Computed values

The etch step (*Si)SiBr3 + Br2(g) → *SiBr + SiBr4(g) (Br2 breaking the last Si-Si back bond; once the site has reacted with 2 HBr) on Si(100)-(2×1), with one H on each dimer atom (1.18 nm² cell) was studied in HSE06-D3(BJ)//r2SCAN+rVV10 (remark: its k-points omit Γ, so the gap may be too wide; may include the relief of strain in an etched pit), where its computed electronic band gap of the thin slab model at the end of the step, including surface states, with any evolved gas removed equals 2.29 eV, its highest occupied energy level of the slab relative to vacuum after the reaction step and removal of any gaseous product equals -5.66 eV and its lowest unoccupied eigenvalue of the reacted slab, referenced to the vacuum level, with no gas-phase products present equals -3.37 eV. Within HSE06-D3(BJ)//r2SCAN+rVV10, the etch step (*O)3Si(OH) + H2O(g) + H2O(g) → (*O)2Si(OH)2 + *OH + H2O(g) (H2O breaking the Si-O back bond, with a second H2O as the proton's relay) on a-SiO2 (1.4 free OH nm⁻²) (surface Si with pre-reaction bonds to O of 1.62, 1.64, 1.64 and 1.66 Å, of which the 1.66 Å one breaks, lateral cell area 1.45 nm²) (remark: one patch of a glass that a learned potential made; one site of one small amorphous model; the surface is metastable, as it has a lower form) is found to have a computed energy gap E_g of the thin slab with its surface states prior to the reaction of 6.89 eV, an E_HOMO − E_vac of the slab before reaction of -8.95 eV, an energy of the lowest unoccupied state of the initial slab, referenced to vacuum of -2.05 eV, a computed band gap of the thin slab at the transition state, including surface states of 6.53 eV, a computed electronic band gap of the thin slab model at the end of the step, including surface states, with any evolved gas removed of 6.87 eV and a highest occupied energy level of the slab relative to vacuum after the reaction step and removal of any gaseous product of -8.57 eV. Within HSE06-D3(BJ)//r2SCAN+rVV10, the etch step (*Ge)2(*GeH)Ge• + CH3F(g) → (*Ge)2(*GeH)GeF + CH3(g) (the dangling bond taking F from CH3F) on Ge(100)-(2×1), with one H on each dimer atom (1.28 nm² cell) (remark: its k-points omit Γ, so the gap may be too wide) is found to have a computed energy gap E_g of the thin slab with its surface states prior to the reaction of 1.09 eV, an E_HOMO − E_vac of the slab before reaction of -5.11 eV, an energy of the lowest unoccupied state of the initial slab, referenced to vacuum of -4.02 eV, a computed band gap of the thin slab at the transition state, including surface states of 0.91 eV, a computed electronic band gap of the thin slab model at the end of the step, including surface states, with any evolved gas removed of 1.75 eV and a highest occupied energy level of the slab relative to vacuum after the reaction step and removal of any gaseous product of -5.42 eV. The reaction N-H* + SiH2(NEt2)2 → N-SiH2(NEt2)* + HNEt2 (first ligand exchange) on (10-10) face of AlN with all outermost Al singly NH2-terminated and all outermost N singly H-terminated (in-plane supercell area of 0.93 nm²) was studied in r2SCAN+rVV10, where its computed initial band gap E_g of the thin slab with its surface states equals 4.14 eV and its computed gap between the highest occupied and lowest unoccupied levels of the reacted thin slab (surface states included, any gaseous product removed) equals 3.91 eV. Within HSE06-D3(BJ)//r2SCAN+rVV10, the reaction O-ZrCl3* + H2O → O-ZrCl2(OH)* + HCl (co-reactant's ligand exchange; following O-H* + ZrCl4 → O-ZrCl3* + HCl; the grafted Zr is bonded to one O and one OH of the surface) on amorphous HfO2 with 6.7 × 10¹⁴ OH groups/cm² (in-plane supercell area of 1.19 nm²) (remark: one patch of a glass that a learned potential made; the saddle may be that of another motion) is found to have a computed thin-slab band gap including surface states at the transition state of 5.31 eV. The etch step (*N)2(*NH)SiF + HF(g) → (*N)(*NH)SiF2 + *NH (HF breaking the Si-N back bond (to *N), with a neighbouring group of the surface as the proton's relay) on OH/NH-terminated β-Si3N4(0001) (6.0 OH/nm², 6.0 NH/nm²) (simulation cell of 1.50 nm²) was studied in HSE06-D3(BJ)//r2SCAN+rVV10 (remark: one edge is a state of the slab's back; the surface is metastable, as it has a lower form), where its computed energy gap E_g of the thin slab with its surface states prior to the reaction equals 5.01 eV, its E_HOMO − E_vac of the slab before reaction equals -7.21 eV, its energy of the lowest unoccupied state of the initial slab, referenced to vacuum equals -2.20 eV and its computed band gap of the thin slab with adsorbed products, including surface states equals 5.01 eV. The etch step *GeCl + HCl(g) → *GeCl-Cl + H (on 1 O) (HCl splitting its H-Cl bond; once the site has reacted with 1 HCl) on GeO2(110) (rutile, P4_2/mnm, clean surface) (simulation cell of 1.07 nm²) was studied in HSE06-D3(BJ)//r2SCAN+rVV10 (remark: sensitive to the slab's thickness), where its computed energy gap E_g of the thin slab with its surface states prior to the reaction equals 3.54 eV, its E_HOMO − E_vac of the slab before reaction equals -9.05 eV and its energy of the lowest unoccupied state of the initial slab, referenced to vacuum equals -5.51 eV. The reaction NH2* + MeOH → OMe* + NH3 (surface group's replacement) on amorphous Si2N2O with 1.7 NH2, 3.4 OH and 3.4 NH per nm² (in-plane supercell area of 1.18 nm²) was studied in HSE06-D3(BJ)//r2SCAN+rVV10 (remark: its edge-sharing tetrahedra may be unusually reactive; one patch of a glass that a learned potential made), where its computed gap between the highest occupied and lowest unoccupied levels of the reacted thin slab (surface states included, any gaseous product removed) equals 5.26 eV, its highest occupied level of the slab relative to the vacuum level after the reaction and removal of any gaseous product equals -6.28 eV and its vacuum-aligned lowest empty level of the slab after reaction and purge of any gaseous product equals -1.02 eV. The reaction O-H* + Sn(NMe2)4 → O-Sn(NMe2)3* + HNMe2 (first ligand exchange) on hydroxylated β-Ga2O3(010) facet with 5.8 terminal OH and 5.8 bridging OH per square nanometre (in-plane supercell area of 1.37 nm²) was studied in HSE06-D3(BJ)//r2SCAN+rVV10, where its computed initial band gap E_g of the thin slab with its surface states equals 4.62 eV, its E_HOMO − E_vac of the slab before the reaction step equals -7.79 eV, its E_LUMO of the slab vs. vacuum (before the step) equals -3.17 eV, its computed thin-slab band gap including surface states at the transition state equals 2.44 eV, its computed gap between the highest occupied and lowest unoccupied levels of the reacted thin slab (surface states included, any gaseous product removed) equals 2.89 eV and its highest occupied level of the slab relative to the vacuum level after the reaction and removal of any gaseous product equals -5.66 eV. Within HSE06-D3(BJ)//r2SCAN+rVV10, the reaction In(CH3)3(g) → In(CH3)2* + CH3* (dissociative adsorption; In(CH3)2 goes to the P atom and CH3 to the In atom) at two bonded surface atoms (bare In and bare P) on adsorbate-free InP(110) (in-plane supercell area of 1.47 nm²) (remark: its k-points omit Γ, so the gap may be too wide) is found to have a computed initial band gap E_g of the thin slab with its surface states of 2.37 eV, an E_HOMO − E_vac of the slab before the reaction step of -5.83 eV and an E_LUMO of the slab vs. vacuum (before the step) of -3.46 eV. Within HSE06-D3(BJ)//r2SCAN+rVV10, the etch step CCl4(g) → CCl3 (on 2 Mg) + Cl (on 2 Mg), where the CCl3 is held only through its Cl, with no bond from its C to the surface (CCl4 breaking its C-Cl bond) on bare (100) surface of MgO (simulation cell of 1.41 nm²) (remark: a far lower form of the product probably exists) is found to have a computed band gap of the thin slab with adsorbed products, including surface states of 2.11 eV. Within HSE06-D3(BJ)//r2SCAN+rVV10, the etch step *InF3 + *O + HF(g) + H2O(g) → *InF3-F + *O-H + H2O(g) (HF splitting its H-F bond over InF3 and O, with H2O as the proton's relay) on fluorinated bixbyite In2O3(111) (F: 10.1 nm⁻²) (at a site with one In that starts bonded to O at 2.09, O at 2.17, O at 2.29, F at 2.11, F at 2.16 and F at 2.24 Å, 1.78 nm² cell) (remark: a surface atom is also pulled from its site; one edge is a state of the slab's back; the surface has many forms, and lower ones may exist) is found to have a computed electronic band gap of the thin slab model at the end of the step, including surface states, with any evolved gas removed of 2.54 eV, a highest occupied energy level of the slab relative to vacuum after the reaction step and removal of any gaseous product of -8.37 eV and a lowest unoccupied eigenvalue of the reacted slab, referenced to the vacuum level, with no gas-phase products present of -5.83 eV. The etch step *ZrF3 + HF(g) → *ZrF3-F + H (on 1 F) (HF splitting its H-F bond; once the site has reacted with 3 HF) on bare m-ZrO2(001) (simulation cell of 1.07 nm²) was studied in HSE06-D3(BJ)//r2SCAN+rVV10 (remark: the surface is metastable, as it has a lower form), where its computed energy gap E_g of the thin slab with its surface states prior to the reaction equals 5.07 eV, its E_HOMO − E_vac of the slab before reaction equals -7.99 eV, its energy of the lowest unoccupied state of the initial slab, referenced to vacuum equals -2.92 eV and its computed band gap of the thin slab at the transition state, including surface states equals 5.06 eV. The etch step (*GeH)(*Si)2Si(OH) + HF(g) + H2O(g) → (*Si)2SiF(OH) + *GeH2 + H2O(g) (HF breaking the Si-Ge dimer bond, with H2O as the proton's relay) on Si0.5Ge0.5(100), with OH on each dimer's Si and H on its Ge, on alternate sides of the row (at the Si that starts bonded to O at 1.66, Si at 2.35, Si at 2.36 and Ge at 2.47 Å, whose 2.47 Å bond breaks, 1.22 nm² cell) was studied in HSE06-D3(BJ)//r2SCAN+rVV10 (remark: its k-points omit Γ, so the gap may be too wide; one random arrangement of the alloy), where its computed energy gap E_g of the thin slab with its surface states prior to the reaction equals 1.89 eV, its E_HOMO − E_vac of the slab before reaction equals -4.98 eV, its energy of the lowest unoccupied state of the initial slab, referenced to vacuum equals -3.09 eV, its computed electronic band gap of the thin slab model at the end of the step, including surface states, with any evolved gas removed equals 1.97 eV, its highest occupied energy level of the slab relative to vacuum after the reaction step and removal of any gaseous product equals -5.11 eV and its lowest unoccupied eigenvalue of the reacted slab, referenced to the vacuum level, with no gas-phase products present equals -3.13 eV. The reaction Si-H* + ZnEt2 → Si-ZnEt* + C2H6 (ligand exchange on a hydrogen-ended surface) on 4H-SiC(0001) with 1 ML H (one per top Si) (in-plane supercell area of 0.98 nm²) was studied in HSE06-D3(BJ)//r2SCAN+rVV10 (remark: on the hexagonally stacked one of this polytype's two terraces), where its computed initial band gap E_g of the thin slab with its surface states equals 3.44 eV, its E_HOMO − E_vac of the slab before the reaction step equals -6.52 eV, its E_LUMO of the slab vs. vacuum (before the step) equals -3.07 eV, its computed thin-slab band gap including surface states at the transition state equals 2.57 eV, its computed gap between the highest occupied and lowest unoccupied levels of the reacted thin slab (surface states included, any gaseous product removed) equals 3.20 eV and its highest occupied level of the slab relative to the vacuum level after the reaction and removal of any gaseous product equals -6.20 eV. A neutral As atom on N's site in H-covered AlN(0001)-2×2 with N adatoms (in-plane supercell area of 1.00 nm²) was studied in HSE06-D3(BJ)//r2SCAN+rVV10 (remark: includes a rearrangement of the surface; its k-points omit Γ, so the gap may be too wide), where its computed gap of the thin slab with its surface states (with As in the fourth atomic layer) equals 4.02 eV, its highest occupied level of the slab (with As in the fourth atomic layer, relative to vacuum) equals -5.79 eV, its lowest unoccupied level of the slab (with As in the fourth atomic layer, relative to vacuum) equals -1.78 eV, its computed slab band gap including surface states, with As in the sixth atomic layer equals 4.33 eV, its highest occupied level of the slab (with As in the sixth atomic layer, relative to vacuum) equals -6.12 eV and its lowest unoccupied level of the slab (with As in the sixth atomic layer, relative to vacuum) equals -1.79 eV. The etch step F2(g) → 2 F (near the surface, with no covalent bond to it), with none of the surface's bonds parted, where those two aren't free atoms, but lie 2.0 Å apart as the molecule's anion (the first reaction of F2 near the C-C back bond of (*C)3CH) on diamond(111), with one H on each top C atom (0.88 nm² cell) was studied in HSE06-D3(BJ)//r2SCAN+rVV10 (remark: a state is metallic, and so sensitive to the k-mesh; its electronic state is in doubt; its k-points omit Γ, so the gap may be too wide; the gas has taken charge in one state, which semilocal DFT tends to put too low), where its computed band gap of the thin slab with adsorbed products, including surface states equals 0.00 eV. Within HSE06-D3(BJ)//r2SCAN+rVV10, the etch step *LaF + HF(g) → *LaF-F + H (on 1 O) (HF splitting its H-F bond; once the site has reacted with 1 HF) on unpassivated hexagonal La2O3(0001) (simulation cell of 1.20 nm²) is found to have a computed energy gap E_g of the thin slab with its surface states prior to the reaction of 5.13 eV, an E_HOMO − E_vac of the slab before reaction of -6.24 eV, an energy of the lowest unoccupied state of the initial slab, referenced to vacuum of -1.11 eV and a computed band gap of the thin slab with adsorbed products, including surface states of 5.26 eV. A neutral P atom on Si's site in clean Si(001)-2×1, strained by +1.5% in its plane (in-plane supercell area of 2.44 nm²) was studied in HSE06-D3(BJ)//r2SCAN+rVV10 (remark: its electronic state is in doubt; its k-points omit Γ, so the gap may be too wide; the reference's carrier lies at the surface, so it depends on that one's depth), where its computed gap of the thin slab with its surface states (with P in the fourth atomic layer (between the dimer rows)) equals 0.13 eV, its highest occupied level of the slab (with P in the fourth atomic layer (between the dimer rows), relative to vacuum) equals -4.88 eV, its lowest unoccupied level of the slab (with P in the fourth atomic layer (between the dimer rows), relative to vacuum) equals -4.75 eV, its computed gap of the thin slab with its surface states (with P in the fourth atomic layer (under a dimer row)) equals 0.27 eV, its highest occupied level of the slab (with P in the fourth atomic layer (under a dimer row), relative to vacuum) equals -4.93 eV and its lowest unoccupied level of the slab (with P in the fourth atomic layer (under a dimer row), relative to vacuum) equals -4.66 eV.